DFT (PBE) run on rhombohedral LiMg (space group #166) finished: DOS within ~0.2 eV of E_F = 0.409 states/eV per atom, Fermi-surface average of v_F = 8.925 10⁵ m/s
DFT (PBEsol) run on V3PdCu3Mg (space group P4mm), on the lattice of V3PdCu3Zn finished: DOS within ~0.2 eV of E_F = 0.585 states/eV per atom
rev-vdW-DF2 run on TaNbS2Te2 (space group P-6m2) finished: DOS within ~0.2 eV of E_F = 1.069 states/eV per atom
DFT (PBEsol) run on tetragonal Ta3Ga2 (space group #127) finished: DOS within ~0.2 eV of E_F = 0.316 states/eV per atom
rev-vdW-DF2 run on hexagonal CdMgSe2 (space group #187) (remark: doubtful) finished: DOS within ~0.2 eV of E_F = 0.083 states/eV per atom
DFT-LDA run on ψ-Au3In2 finished: DOS within ~0.2 eV of E_F = 0.299 states/eV per atom
TPSS run on tetragonal PtNi3Al4 (space group #123), [001]–[110] shear strain: +5.4% finished: DOS within ~0.2 eV of E_F = 0.398 states/eV per atom
DFT (PBEsol) run on tetragonal platinum dialuminide (space group #139) finished: DOS within ~0.2 eV of E_F = 0.236 states/eV per atom, Fermi-surface average of v_F = 9.625 10⁵ m/s, Voigt–Reuss–Hill shear modulus = 45.02 GPa, Young's modulus E in the Hill approximation = 123.3 GPa, elastic constant C11 = 178.5 GPa, elastic constant C12 = 171.2 GPa
LDA (VWN) run on orthorhombic MnFePtNi (space group #47) finished: DOS within ~0.2 eV of E_F = 1.254 states/eV per atom, spin polarization ratio near the Fermi energy = -21.72 %, max. atomic spin moment m_s = 3.163 μB
DFT (PBEsol) run on CrNbC2 (space group P-6m2) finished: DOS within ~0.2 eV of E_F = 0.559 states/eV per atom, Fermi-surface average of v_F = 3.080 10⁵ m/s
DFT-LDA run on TaWSe4 (space group P-6m2), +2% uniaxial strain along [11-20], other dimensions held finished: DOS within ~0.2 eV of E_F = 0.439 states/eV per atom
DFT (PBEsol) run on rhombohedral InGaPSb (space group #160), uniaxial [0001] strain of +0.75% finished: DOS within ~0.2 eV of E_F = 0.159 states/eV per atom, Fermi-surface average of v_F = 3.904 10⁵ m/s, strain energy = 0.402 meV/atom, stress along the uniaxial loading direction (positive for tension) = 0.672 GPa